First-principles data

[r2SCAN+rVV10] bare W(110), tetraisopropoxohafnium adsorbed on a full inhibitor layer of acetic acid (bound by AcOH → C2H3O2* + ½ H2; 7.4 per nm²), 1.48 nm² cell: shortest distance from the molecule's H to an inhibitor's H = 2.01 Å, height of the precursor's Hf above the undisturbed layer's top heavy atom = 3.5 Å, net Bader charge of the adsorbed molecule = 0.00 e
[scalar-relativistic ωB97M-V] isolated system of one neutral strontium atom and one neutral barium atom, CM-frame energies, classical scattering off the repulsive wall of the lowest electronic state found (remark: not checked against measurements): momentum-transfer cross section (at 100 eV) = 6.12 Å², momentum-transfer cross section (at 300 eV) = 3.65 Å², momentum-transfer cross section (at 1000 eV) = 1.91 Å², momentum-transfer cross section (at 3000 eV) = 1.01 Å²
[PBEsol on rescaled r2SCAN geometries (VASP)] hexagonal SiC (P63mc, No. 186), boron substituting for silicon at a double Shockley-type stacking fault on (0001), (6,2) in Zhdanov notation,, 4H crystal, Zhdanov numbers ordered toward the Si face, Q = -1, vs. the same defect on a hexagonal bulk site on the energetically favored side of the polar fault (remark: not checked against measurements; uncertain by about 0.01 eV from the potential step across the fault): site energy (0.9 Å from the fault's middle towards the anion face, in cubic stacking) = 0.182 eV, site energy (1.6 Å from the fault's middle towards the cation face, in cubic stacking) = 0.120 eV, site energy (4.1 Å from the fault's middle towards the cation face, in cubic stacking) = 0.057 eV
[DFT (PBEsol)] cubic TiN (Fm-3m, No. 225), densely packed B-step with triangular microfacets on the N termination of the (111) surface, unreconstructed single-layer step, vicinal (331) surface, terrace width 6.0 Å, second most stable edge termination in PBEsol at mid-range chemical potentials, lowest-coordinated atom N (CN 2), 0.33 excess N atoms per period relative to bulk and terraces, for the N atom with CN 3 (cutoff 2.53 Å): outward displacement from the bulk site (normal to the vicinal surface) = -0.16 Å, mean change in its bond lengths from the bulk = -8.9 %
[rev-vdW-DF2] hydrogen-terminated silicon (111) surface with a single hydrogen atom on every outermost silicon atom, ordered monolayer of the alkene C10H20 (Si-H* + R-CH=CH2 → Si-CH2CH2R*, R = octyl) (remark: not checked against measurements; a small difference, which magnifies errors): reaction energy per added molecule (on going from 3.13 to 3.91 per nm², negative if favourable) = -2.4 eV, reaction energy per added molecule (on going from 3.91 to 5.21 per nm², negative if favourable) = 0.1 eV
[HSE06 on r2SCAN geometries] β-Ga2O3 (space group C2/m) doped with 3.2×10²¹ cm⁻³ B (8.33% substitution on the Ga sublattice), periodic supercell, dopant charge state q = 0, site next to 4 O, undoped r2SCAN cell parameters, SOC not included (remark: not checked against measurements): number of free carriers per dopant in the host's bands = 0.00, calculated band gap of the undoped host = 4.151 eV
[optB86b-vdW on r2SCAN geometries] tetragonal CuAl2 (I4/mcm, No. 140), point defect Mn_{Cu}, element-rich limits at μ_i = μ_i(pure element) or where a vacancy formation energy reaches zero, other compounds neglected (remark: not checked against measurements): solution energy (Cu-rich, Mn from bulk Mn) = 0.33 eV, solution energy (Al-rich, Mn from bulk Mn) = -0.15 eV
[optB88-vdW//rev-vdW-DF2] the reaction HI* + O* → OH* + I* on Rh(111) (remark: the same calculation in rev-vdW-DF2 missed its lab check; a lower minimum lies just before the saddle; the top lies below the separated reactants or products): activation barrier from the separately adsorbed reactants = -0.01 eV
[r2SCAN meta-GGA] amorphous mixed oxide of indium, gallium and zinc in the atomic proportions 10:1:1, O atom (bonded to 4 In; to 3 In without the defect; 2.54 Å from the defect) at an O vacancy holding two H (charge 0; as two H on metals; the missing O was bonded to 3 In and 1 Zn; nearest metals In at 2.1 Å, In at 2.2 Å, Zn at 2.3 Å, In at 3.1 Å and In at 3.2 Å) (remark: such values missed their lab check; a learned potential made the glass; the sign means little, as η is near 1): quadrupole coupling C_Q of ¹⁷O = 1.50 MHz, field-gradient asymmetry η = 0.93
[r2SCAN+rVV10 on r2SCAN geometries] bare Ru(0001), one impact of a neutral 5 eV F atom, incident along the normal, aimed at a point 0.1 Å from the highest Ru atom, on a line that passes 0.10 Å from Ru at the top and 1.48 Å from Ru 2.0 Å below the top, slab at 0 K, at the moment of the greatest force on the projectile (remark: not checked against measurements; one trajectory, not a mean): potential energy (relative to the slab at rest and the projectile far away) = 3.64 eV
[HSE06 on r2SCAN geometries] a-GaZnO (Ga:Zn = 5:1), O atom (bonded to 3 Ga; 3.77 Å from the defect) at an O vacancy holding two H (charge 0; as two H on metals; the missing O was bonded to 2 Ga and 2 Zn; nearest metals Zn at 1.8 Å, Ga at 2.0 Å, Ga at 2.1 Å, Zn at 2.3 Å and Ga at 3.3 Å) (remark: such values missed their lab check; a learned potential made the glass): quadrupole coupling C_Q of ¹⁷O = 4.93 MHz
[rev-vdW-DF2] fragmentation of adsorbed AlH2(CH3) into AlH2 and CH3 adspecies on Al-terminated Al3Ti(110) (remark: this method puts whole depositions too far uphill): reaction energy (each species adsorbed separately) = 0.55 eV
[ωB97M-V/C-PCM//B3LYP-D4] the aqueous cleavage of the Ge-O bond of Ge(OH)2F-OSiH3 (a cluster model of SiGe's oxide) by HF with H3O⁺, 3 further explicit waters, etchant at 1 mol/L, its parts already together, associative path (remark: this method missed its lab check): Gibbs energy of the fourth intermediate relative to the separated reactants (adduct, 25 °C) = 4.0 kJ/mol, Gibbs energy of the fifth intermediate relative to the separated reactants (adduct, 25 °C) = 14.7 kJ/mol, Gibbs energy of the sixth transition state relative to the separated reactants (Ge-O breaks, 25 °C) = 39.5 kJ/mol, Gibbs energy of the product complex relative to the separated reactants (25 °C) = 21.8 kJ/mol
[LAK + Boltzmann transport with a constant mean free path] A15 V3Co, structure optimized with r2SCAN (remark: not checked against measurements): transverse orbital magnetoresistance Δρ/ρ (averaged over three axes, with field times mean free path at 100 T nm) = 0.67 %, transverse orbital magnetoresistance Δρ/ρ (averaged over three axes, with field times mean free path at 1000 T nm) = 26 %, longitudinal orbital magnetoresistance Δρ/ρ (averaged over three axes, with field times mean free path at 100 T nm) = 0.20 %, longitudinal orbital magnetoresistance Δρ/ρ (averaged over three axes, with field times mean free path at 1000 T nm) = 3.3 %
[r2SCAN meta-GGA] Sn-doped GaN (P63mc, 2.08% of Ga sites substituted, 9.2×10²⁰ cm⁻³), periodically repeated neutral dopants, lattice constants fixed at the undoped r2SCAN values, no SOC (remark: the same calculation in HSE06 missed its lab check): calculated change in the band gap (undoped host with as many electrons in jellium) = -0.017 eV, rise of the absorption edge (undoped host with as many electrons in jellium) = 1.316 eV, optical effective mass (undoped host with as many electrons in jellium) = 0.419 m_e, unscreened plasma energy (undoped host with as many electrons in jellium) = 1.73 eV
[r2SCAN meta-GGA] amorphous In-Ga-Zn oxide (In:Ga:Zn = 4:1:1), In atom (bonded to 5 O; 2.73 Å from the defect) at interstitial H (charge -1; as a hydroxyl; nearest metals Ga at 2.4 Å, In at 2.6 Å, In at 2.7 Å, In at 2.8 Å and In at 3.2 Å) (remark: such values missed their lab check, which had only other elements; a learned potential made the glass; metals trap two of the electrons, and in HSE06 such forms are almost never as stable as charge +1; includes a lasting rearrangement of the glass): quadrupole coupling C_Q of ¹¹⁵In = 267 MHz, field-gradient asymmetry η = 0.68